Simulation summary

Crystal, Symmetry, Theory, ΔEf [eV atom⁻¹]
strontium lanthanum scandium oxide (SrLaScO4), Cmc21, DFT-r2SCAN, -3.56
HoPtIn, P-62m, DFT-r2SCAN, -1.15
NaCeCu2F8, I422, r2SCAN+U, -2.92
NaAlSeS, I212121, DFT-r2SCAN, -1.32
RbSeS2, P1, r2SCAN+rVV10, -0.58
Zr3Co2In7 intermetallic, Cmmm, DFT-r2SCAN, -0.20
HfTa3Cr8, P3m1, DFT-r2SCAN, 0.08
lead gold sulfide (PbAu2S4), I41/a, DFT-r2SCAN, -0.25